Calculations on AlZn$_3$Ag$_2$ (C2/c) with DFT-r2SCAN yield a reflectance (450 nm) of 77 %, a reflectance (550 nm) of 81 %, a reflectance (633 nm) of 82 % and a reflectance (650 nm) of 82 %.
Calculations on Ca2AuGa3 (Cm) with DFT-r2SCAN yield an interband ε2 (0.5 eV) of 18, an interband ε2 (0.75 eV) of 32, an interband ε2 (1 eV) of 29, an interband ε2 (1.25 eV) of 25, an interband ε2 (1.5 eV) of 25 and an interband ε2 (2 eV) of 22.
With r2SCAN+U, we obtain for manganous phosphate (P2$_1$/c) an elastic constant (C44) of 34.7 GPa, an elastic constant (C55) of 39.0 GPa, an elastic constant (C66) of 42.5 GPa, an elastic constant (C15) of 11.7 GPa, an elastic constant (C25) of 1.0 GPa and an elastic constant (C35) of 5.4 GPa.
With DFT-r2SCAN, we obtain for PdGeTe (Pca21) an electrons per atom (filled shells, Te 5s) of 1.8, a band centre from the Fermi level (filled shells, Te 5s) of -11.47 eV, an electrons per atom (filled shells, Te 5p) of 4.1 and a band centre from the Fermi level (filled shells, Te 5p) of -3.16 eV.
With DFT-r2SCAN, we obtain for SrRuO3 (I4/mcm) a mean Bader charge (Sr) of 1.63 e, a mean Bader charge (Ru) of 1.84 e and a mean Bader charge (O) of -1.16 e.
With DFT-r2SCAN, we obtain for TiZrHf$_2$N (P4/mmm) a unscreened plasma energy of free electrons of 2.87 eV, a lowest plasmon of 9.93 eV, a plasmonic quality −ε1/ε2 at 633 nm of 0.08, a sunlight absorbed by an opaque piece of 45 %, a daylight through a 10 nm film of 31 % and a width of hyperbolic range of 0.00 eV.
With DFT-r2SCAN, we obtain for GaRu$_4$Sc$_3$ (P4/mmm) an electrons per atom (filled shells, Sc 3d) of 1.8, a band centre from the Fermi level (filled shells, Sc 3d) of -1.85 eV, an electrons per atom (filled shells, Ru 4d) of 7.5, a band centre from the Fermi level (filled shells, Ru 4d) of -1.76 eV, an electrons per atom (filled shells, Ga 4s) of 1.1 and a band centre from the Fermi level (filled shells, Ga 4s) of -7.03 eV.
Calculations on C$_8$H$_{22}$I$_6$N$_2$Sn$_2$ (C2/c) with r2SCAN+rVV10 yield an electrons per atom (filled shells, N 2p) of 3.7, a band centre from the valence band top (filled shells, N 2p) of -8.90 eV, an electrons per atom (filled shells, H 1s) of 0.6, a band centre from the valence band top (filled shells, H 1s) of -5.90 eV, an electrons per atom (filled shells, Sn 5s) of 1.9 and a band centre from the valence band top (filled shells, Sn 5s) of -5.23 eV.
Calculations on Sn$_3$Gd$_5$O (I4/mcm) with DFT-r2SCAN yield an elastic constant (C11) of 121 GPa, an elastic constant (C12) of 39.4 GPa, an elastic constant (C13) of 44.9 GPa, an elastic constant (C33) of 108 GPa, an elastic constant (C44) of 50.4 GPa and an elastic constant (C66) of 43.5 GPa.
Calculations on HfSc$_3$Ag$_3$Te$_8$ (R$\bar{3}$m) with r2SCAN+rVV10 yield a mean Bader charge (Ag) of 0.32 e, a mean Bader charge (Sc) of 1.68 e, a mean Bader charge (Hf) of 1.89 e and a mean Bader charge (Te) of -0.99 e.
Calculations on Pt$_8$Sc (I4/mmm) with DFT-r2SCAN yield a nearest neighbours (Pt–Pt) of 2.77 Å and a nearest neighbours (Sc–Pt) of 2.78 Å.
Calculations on Na$_2$IrO$_6$H$_6$ (P$\bar{1}$) with r2SCAN+rVV10 yield a field gradient Vzz (Na) of 0.53 ×10²¹ V/m², a field gradient's asymmetry (Na) of 0.19, a quadrupole coupling size (Na) of 1.34 MHz and a highest NQR line (Na) of 0.674 MHz.
With r2SCAN+rVV10, we obtain for ordered Bi$_2$Te$_{1.5}$Se$_{1.5}$ (R3m) a bulk modulus of 31 GPa.
With DFT-HSE06, we obtain for beta-SrCN2 (R-3m) a theoretical band gap of 4.38 eV.
With DFT-r2SCAN, we obtain for Sr2AgRuO6 (R3) an other spins edge below the valence band top of 0.17 eV and an other spins edge above the conduction band bottom of 0.86 eV.
With r2SCAN+rVV10, we obtain for Bi$_2$PtTe (Pnma) a mean Bader charge (Pt) of -0.81 e, a mean Bader charge (Bi) of 0.59 e and a mean Bader charge (Te) of -0.37 e.